First-principles data

Crystal; Space group; experimental value; Method; Magnetic moment [μB per atom]
TiV2S4; C2/m; -; r2SCAN meta-GGA; 0.00
orthorhombic Bi1 Hf2 Na1 O6; Pmc21; -; r2SCAN meta-GGA; 0.00
orthorhombic Eu2 O4 Si1; Cmcm; Eu2 O4 Si1 (orthorhombic, Pnma): saturation moment per atom = 1.86 μB (single crystal, 0 K); r2SCAN meta-GGA; 2.00
HfV2; R-3m; -; DFT (PBE); 0.00
orthorhombic Ba2 Fe3 O6 Te1; Fmm2; -; r2SCAN meta-GGA; 0.00
orthorhombic Au5 In1 K3; Imma; -; DFT (PBE); 0.00
NaPd3GeP; Imm2; -; r2SCAN meta-GGA; 0.00
tetragonal Be1 Cr1 N4 Sr2; I-4; -; r2SCAN meta-GGA; 0.00
tetragonal Ga1 O4 Sb1; I41md; -; r2SCANh; 0.00
rhombohedral B2 O6 Ti1 Zn1; R-3; -; HSE06 hybrid DFT; 0.00
tetragonal Ag1 Cl6 Cs2 Pt1; P4/mmm; -; r2SCAN+rVV10; 0.00
orthorhombic Be1 F6 Si1; Imm2; -; HSE06 hybrid DFT; 0.00
FeMoO(PO4); Imma; -; r2SCAN+U; 0.00
rhombohedral Na2 Sn1 Te5 Y2; R3m; -; r2SCAN meta-GGA; 0.00
orthorhombic B2 C3 Cr2 V3; Cmmm; -; r2SCAN meta-GGA; 0.00
tetragonal La2 Mn2 O3 Se2; I4/mmm; -; r2SCAN meta-GGA; 0.00